Computed values

compound & case & theory & remark & vertical level above valence band of β-Ga2O3 (charge 0 to +1) [eV] & energy gained by relaxing the defect in charge state +1 from the geometry of charge state 0 [eV] & mass-weighted distortion ΔQ (+1/0) [amu^½ Å] \\
\hline
interstitial H near the interface of amorphous Al2O3 on β-Ga2O3(-201) & depth of 1.2 Å in amorphous Al2O3 from interface 2, 1 O neighbor(s) in charge state +1, 1 Ga neighbor(s) in charge state -1 & HSE06 & one site in one model; one charge is only metastable; this method missed its lab check; includes rebonding & 0.43 & 5.45 & 4.2 \\